First-principles data

Formula & System & Theory & Remark & Result \\
\hline
a-HfO2 slab with 6.7 surface OH per nm² & reaction O-H* + HfCp(NMe2)3 → O-Hf(C5H5)(NMe2)2* + HNMe2 (HfCp(NMe2)3 = (cyclopentadienyl)tris(dimethylamido)hafnium) at a full inhibitor layer of butyltrihydroxysilane (bound by Si(nBu)(OH)3 + OH* → SiC4H11O3* + H2O; 4.2 per nm²), lateral cell area 1.19 nm², under 10 Pa of gas & transition-state theory on ωB97M-V//r2SCAN+rVV10 & not checked against measurements; from a constrained structure, not a true saddle; one patch of a glass that a learned potential made; the final products' energy is unknown; the reference layer relaxed to a lower form; with estimated vibrations & log10(r_net / s⁻¹) per site at 150 °C, competing reactions neglected -84.2; log10(r_net / s⁻¹) per site at 250 °C, competing reactions neglected -69.4; log10(r_net / s⁻¹) per site at 350 °C, competing reactions neglected -59.4 \\
cleavage of the Si–N bond by aqueous OH⁻ in the Si(CH3)2(NH2)-NHSiH3 cluster model of SiCN & explicit solvation by 3 further H2O, 1 mol dm⁻³ etchant, by an associative mechanism & r2SCAN-D4/SMD//B3LYP-D4 & this method missed its lab check; the change with temperature is unreliable; ωB97M-V's Si-N barriers are far below those from measured etch rates & log10 of the pseudo-first-order Eyring rate constant per bond in s⁻¹ at 80 °C and 1 mol/L etchant 0.0 \\
clean TiN(100) & diethylzinc adsorbed, simulation cell cross-section 1.16 nm² & r2SCAN+rVV10 & not checked against measurements & ΔE_ads for the molecularly adsorbed state (negative = stable) -1.28 eV \\
single N-for-O substitution in an amorphous oxide with cation composition In:Ga:Zn = 1:1:2 & O site with initial bond lengths O–Zn 1.96, 1.97, 2.12 Å and O–In 2.17 Å, Fermi level at the CBM, chemical potentials from ½N2 and ½O2 & DFT-HSE06 & a learned potential made the glass; not checked against measurements, and a related check on crystals missed; a single hole may be bound too weakly; one site in one model & charged-state formation energy (q = 0) 4.54 eV \\